Calculated properties

Q: What does DFT-PBEsol give for randomly placed Cu atoms on Al sites in RhAl (space group Pm-3m) (6.1 per 100 lattice sites, or 12% of the Al sites)?
A: The shortest distance from Cu to the nearest Cu is 2.90 Å, the shortest distance from Cu to the nearest Al is 2.90 Å, the shortest distance from Cu to the nearest Rh is 2.55 Å, the shortest distance from Al to the nearest Al is 2.92 Å, the shortest distance from Al to the nearest Rh is 2.50 Å and the shortest distance from Rh to the nearest Rh is 2.93 Å.

Q: What does DFT-PBEsol give for a random distribution of copper vacancies in Al2Cu (space group I4/mcm, tetragonal) (Cu-site fraction 36%, overall site fraction 11.9/100) (remark: a cell changed shape, which a film might not allow)?
A: The shortest distance from Cu to the nearest Cu is 2.42 Å, the shortest distance from Cu to the nearest Al is 2.40 Å and the shortest distance from Al to the nearest Al is 2.66 Å.

Q: What does DFT-PBEsol give for Cu randomly substituted for Al in AlIr (space group Pm-3m, cubic) (Al-site fraction 24%, overall site fraction 11.8/100)?
A: The shortest distance from Cu to the nearest Cu is 2.91 Å, the shortest distance from Cu to the nearest Al is 2.90 Å, the shortest distance from Cu to the nearest Ir is 2.53 Å, the shortest distance from Al to the nearest Al is 2.92 Å, the shortest distance from Al to the nearest Ir is 2.52 Å and the shortest distance from Ir to the nearest Ir is 2.94 Å.

Task: estimate the DFT-PBEsol result for Cu randomly substituted for Ru in AlRu (space group Pm-3m, cubic) (Ru-site fraction 6%, overall site fraction 2.8/100).
Answer: shortest distance from Cu to the nearest Cu 3.07 Å, shortest distance from Cu to the nearest Ru 2.86 Å, shortest distance from Cu to the nearest Al 2.58 Å, shortest distance from Ru to the nearest Ru 2.94 Å, shortest distance from Ru to the nearest Al 2.52 Å and shortest distance from Al to the nearest Al 2.85 Å